Within r2SCAN, PtInTe in Pca21 is found to have an electronic DOS at the Fermi energy of 0.58 per eV per atom.
HfVTe4 in C2/m was studied in r2SCAN+rVV10, where its shortest V–Te bond length equals 2.76 Å and its shortest Hf–Te bond length equals 2.84 Å.
Within r2SCAN+rVV10, C7H3KN2O6 in C2/c is found to have a bulk elastic modulus of 18 GPa.
MnPF in P-1 was studied in r2SCAN, where its electron effective mass at 15° from the a axis equals 0.55 m_0, its conduction-band effective mass 19° off the ac-plane normal equals 1.2 m_0 and its electron effective mass in a direction tilted 7 degrees from the perpendicular to the ab plane equals 3.6 m_0.